Calculated properties

(100) tetragonal GaPtV surface (I4mm), film 9.7 angstroms in thickness; LDA; work function φ: 4.64 eV
trigonal Mo₃NbN₄ (P3m1), W on the Nb site (site 1 of 2), dopant: W, 16.7%; PBEsol; DOS within ~0.4 eV of E_F: 0.369 states/eV per atom
trigonal Al₃Sc₉N₂ (P-3m1); AM05; DOS within ~0.4 eV of E_F: 0.771 states/eV per atom
orthorhombic NiCrZnO₄ (Imma), S on the O site (next to 1 Cr, 2 Ni and 1 Zn), 1 out of 16; r2SCAN; ΔE_sub: 2.55 eV
(001) tetragonal Sn₆InNi₄ surface (I-42m), film 14.1 angstroms in thickness; optB86b-vdW (remark: doubtful: it includes the strain energy of another functional's geometry); surface formation energy: 0.68 J m-2
monoclinic Cu₂Ge₃O₈ (C2/m); HSE06 (remark: not the ground state); lattice constant a: 9.815 Å; b-axis lattice constant: 5.627 Å; c: 4.943 Å; crystal density: 5.867 g cm⁻³; avg. NN distance r_NN: 1.885 Å; β (conventional cell): 101.2 °
(100) tetragonal Ga₃CrTi₄ surface (I4/mmm), film 6.4 angstroms in thickness; PBEsol; work function φ: 4.48 eV
(10-10) hexagonal InRhLa surface (P-62m), film 13.1 angstroms in thickness; PET-OMat-S (machine-learned potential); surface formation energy: 0.82 J m-2
epsilon-InSe (P-6m2), sheet, 1 layer; r2SCAN+D3(BJ); IP: 6.24 eV
rhombohedral TlGdTe₂ (R-3m); r2SCAN; calculated band-gap energy: 0.67 eV
quadruple perovskite Mn₄Cu₃EuO₁₂, Fe on the Mn site, 1 out of 8; r2SCAN (remark: not the ground state); DOS within ~0.4 eV of E_F: 0.363 states/eV per atom; electron spin polarization in an energy window around E_F: 67.39 %; total spin magnetic moment of the cell: 44.96 μ_B; largest atomic spin magnetic moment: 6.041 μ_B
monoclinic zirconium trisulfide (P2₁/m), Ge on the S site (site 2 of 3), 1 out of 24; HSE06+D3(BJ); calculated energy of the lowest unoccupied state relative to the highest occupied state: 0.000 eV
tetragonal SnPtRuSc (I-4m2); HSE06; DOS within ~0.4 eV of E_F: 0.205 states/eV per atom
orthorhombic In₃AgAu₂Y₂Ca (Imm2); PBEsol; cell volume per atom: 22.4 Å³ per atom
Ag2H2F5 (Immm), (010) surface, 4.8 Å film; r2SCAN; DOS within ~0.2 eV of E_F: 0.531 states/eV per atom
rhombohedral AlB₃P₄ (R3m); mBEEF; calculated widest DOS gap near the Fermi level E_F: 0.321 eV; calculated energy of the lowest unoccupied state relative to the highest occupied state: 0.321 eV